Calculated properties

With PBE+D3(BJ), we obtain for a two-dimensional (2D) nanosheet of PtSSe (remark: doubtful) an ionization potential of 6.32 eV. With GLLB-SC, we obtain for GaAlN2 (space group #25) (3:3 superlattice) a calculated band gap of 3.94 eV. With PBEsol, we obtain for Ge4S2TeSe (space group #6) (3:3 superlattice) a density of 5.392 g/cm³, a mean distance to the nearest neighbour of 2.587 Å, a lattice constant a of 6.709 Å, a lattice constant b of 3.907 Å, a lattice constant c of 19.79 Å and a β of the conventional cell of 90.52 °. Calculations on a sheet of InS (two layers, parallel, S over S) with HSE06@PBE yield a calculated band gap of 2.31 eV. Calculations on a two-dimensional (2D) nanosheet of PtSeTe (parallel-stacked bilayer, Te on top of Te) with PBE yield a density of states within about 0.2 eV of the Fermi level of 0.205 states/eV per atom. Calculations on Al2AsP (space group #115) (1:1 superlattice) with GFN1-xTB (tight binding) yield a volume of 21.4 Å³ per atom. With PBEsol, we obtain for BiLi2Ag (space group #225) (remark: doubtful: the cell's symmetry or starting geometry may have kept it from a lower structure) a density of 7.639 g/cm³, a mean distance to the nearest neighbour of 2.858 Å, a lattice constant a of 6.601 Å and a mean distance from Bi to its 8 nearest neighbours of 2.858 Å. With BLYP+D3, we obtain for MgZnSe2 (space group Pca21) (2 + 2 superlattice) a calculated band gap of 2.14 eV.